Simulation summary

reaction AlH3(N(CH3)3)* → AlH2(N(CH3)3)* + H* on Ru(0001) precovered with 11.8 F per nm², supercell area of 1.02 nm² by harmonic transition-state theory on RPBE//rev-vdW-DF2 (remark: the saddle has no imaginary mode on a rigid slab; any barrier to entering the layer is left out; the saddle is mainly another motion than the bond's breaking; may be too fast, as any rise to the separated fragments isn't counted) -> log10 of the reaction probability per collision from the gas (300 °C, if the layer doesn't block it) 0.0
the reaction SiH3Cl* → SiH2Cl* + H* on Si-terminated CoSi2(111) precovered with 1.3 iPr-amd per nm², 1.49 nm² cell, iPr-amd: N,N'-diisopropylacetamidinate by harmonic transition-state theory on r2SCAN+rVV10//rev-vdW-DF2 (remark: the same calculation in rev-vdW-DF2 missed its lab check on clean surfaces' barriers; any barrier to entering the layer is left out; DFT didn't follow the whole path) -> log10 of the reaction probability per collision from the gas (300 °C, if the layer doesn't block it) -3.2
the reaction Mo(PF3)6* → Mo(PF3)5* + PF3* on Si-terminated tetragonal MoSi2(112) precovered with 3.6 CH3 per nm², 1.65 nm² cell by harmonic transition-state theory on RPBE//rev-vdW-DF2 (remark: the barrier may be too high, as the path starts above the reactants' lowest state; only an estimate, as no saddle converged; may be too fast, as any rise to the separated fragments isn't counted) -> log10 of the reaction probability per collision from the gas (300 °C, if the layer doesn't block it) -25.3
Nb(CH3)3Cl2* → Nb(CH3)3Cl* + Cl* on NbSi2(10-12), Si-terminated, 6.5 CH3 nm⁻² precoverage, supercell area of 1.53 nm² by harmonic transition-state theory on optB88-vdW//rev-vdW-DF2 (remark: the same calculation in rev-vdW-DF2 missed its lab check on clean surfaces' barriers; the barrier may be far too high, as the path may not begin at the reactant's lowest pose; the surface itself rearranges; the layer rearranges into a higher form than its reference, and a lower one may exist; may include a further rebuilding of the surface; no saddle was found on the path; may be too fast, as any rise to the separated fragments isn't counted) -> log10 of the reaction probability per collision from the gas (300 °C, if the layer doesn't block it) -20.0
reaction AlH3(N(CH3)3)* → AlH2(N(CH3)3)* + H* on Mo(110) precovered with 2.9 (CH3)3CN per nm², supercell area of 1.75 nm² by harmonic transition-state theory on optB88-vdW//rev-vdW-DF2 (remark: the same calculation in rev-vdW-DF2 missed its lab check on clean surfaces' barriers; may be too fast, as any rise to the separated fragments isn't counted) -> log10 of the reaction probability per collision from the gas (300 °C, if the layer doesn't block it) 0.0
elementary step CH3CH2OH* → CH3CH2O* + H* on the Rh(111) surface precovered by 2.5 Me-amd nm⁻², 1.57 nm² cell, Me-amd: N,N'-dimethylacetamidinate by harmonic transition-state theory on rev-vdW-DF2 (remark: this method missed its lab check on clean surfaces' barriers; any barrier to entering the layer is left out) -> log10 of the reaction probability per collision from the gas (300 °C, if the layer doesn't block it) -2.0
the reaction Al(CH3CH(CH2)CH3)3* → Al(CH3CH(CH2)CH3)2* + CH3CH(CH2)CH3* on Al-terminated RuAl(100) precovered with 1.9 Me-amd per nm², 1.61 nm² cell, Me-amd: N,N'-dimethylacetamidinate by harmonic transition-state theory on optB88-vdW//rev-vdW-DF2 (remark: the same calculation in rev-vdW-DF2 missed its lab check on clean surfaces' barriers; the barrier may be far too high, as the path may not begin at the reactant's lowest pose; the saddle has no imaginary mode on a rigid slab; any barrier to entering the layer is left out; may be too fast, as any rise to the separated fragments isn't counted) -> log10 of the reaction probability per collision from the gas (300 °C, if the layer doesn't block it) 0.0
CH3OH* → CH2OH* + H* on EtCp-precovered Ir(211) (1.6 EtCp/nm²), supercell area of 1.82 nm² by harmonic transition-state theory on optB88-vdW//rev-vdW-DF2 (remark: the same calculation in rev-vdW-DF2 missed its lab check on clean surfaces' barriers; the barrier may be too high, as the path starts above the reactants' lowest state; any barrier to entering the layer is left out) -> log10 of the reaction probability per collision from the gas (300 °C, if the layer doesn't block it) -0.9
reaction Si2Cl6* → 2 SiCl3* on Si-terminated Mo3Si(110) precovered with 3.0 N(CH3)2 per nm², supercell area of 1.35 nm² by harmonic transition-state theory on RPBE//rev-vdW-DF2 (remark: the layer rearranges into a higher form than its reference, and a lower one may exist; no saddle was found on the path; may be too fast, as any rise to the separated fragments isn't counted) -> log10 of the reaction probability per collision from the gas (300 °C, if the layer doesn't block it) -35.7
H loss from SiH2I2* to give SiHI2* and H* on the Si-terminated (112) facet of tetragonal-phase WSi2 already carrying 5.6 I adatoms per nm², supercell area of 1.24 nm² by harmonic transition-state theory on r2SCAN+rVV10//rev-vdW-DF2 (remark: the same calculation in rev-vdW-DF2 missed its lab check on clean surfaces' barriers; the layer has a lower arrangement that the search missed; the barrier may be too high, as the path starts above the reactants' lowest state; the surface itself rearranges; the layer rearranges into a higher form than its reference, and a lower one may exist; may include a further rebuilding of the surface; a lower path, on which other bonds change too, may exist) -> log10 of the reaction probability per collision from the gas (300 °C, if the layer doesn't block it) -21.4
reaction Al(CH3)3* → Al(CH3)2* + CH3* on Al-terminated γ-TiAl(110) precovered with 6.6 I per nm², supercell area of 1.37 nm² by harmonic transition-state theory on RPBE//rev-vdW-DF2 (remark: the saddle has no imaginary mode on a rigid slab; the surface itself rearranges; the layer rearranges into a higher form than its reference, and a lower one may exist; may include a further rebuilding of the surface; getting through the layer probably has a higher barrier; may be too fast, as any rise to the separated fragments isn't counted) -> log10 of the reaction probability per collision from the gas (300 °C, if the layer doesn't block it) -36.3
reaction ScCp2Cl* → ScCpCl* + (Cp)* on Al/Sc-terminated Al3Sc(111) precovered with 5.4 C2H5 per nm², supercell area of 2.03 nm² by harmonic transition-state theory on RPBE//rev-vdW-DF2 (remark: the layer rearranges into a higher form than its reference, and a lower one may exist; may be too fast, as any rise to the separated fragments isn't counted; DFT didn't follow the whole path) -> log10 of the reaction probability per collision from the gas (300 °C, if the layer doesn't block it) -41.8